Simulation summary

formula & case & method & remark & surface reaction barrier starting from the adsorbed state [eV] & energy of the transition state with respect to the separated reactants [eV] \\
\hline
methylated amorphous SiO2 (a model of SiOCH), with 2.8 Si-CH3 and 1.4 OH per nm², carrying the product of O-H* + Ru(C6H6)(chd) → O-Ru(C6H6)(chd·H)* & reaction Ru(C6H6)(chd·H)* + H2 → RuH(C6H6)* + chd·H2, in-plane cell area 1.45 nm² & optB88-vdW//r2SCAN+rVV10 & not checked against measurements; a lower path may exist; an unconfirmed saddle; one patch of a glass that a learned potential made; the saddle may be that of another motion; the slab may have a lower form & 1.45 & 1.36 \\